Simulation summary

(001)-oriented IrIn2O6 surface in Pnnm, 17.4 Å thick / PBEsol / theoretical electronic band gap 0.00 eV
Ca3HfPd4 in P4/mmm / r²SCAN+SOC (remark: doubtful) / electronic DOS in a window of about ±0.4 eV centered on the Fermi energy 0.485 states/eV per atom